Fe₅B₆ in Cmmm, No. 65; PBEsol+DMFT at 600 K with a fixed double counting; share of the density of states projected onto magnetic ions at the poorer gap edge in dynamical mean-field theory (0 if there is no gap or a wide band sets it) 0.00 %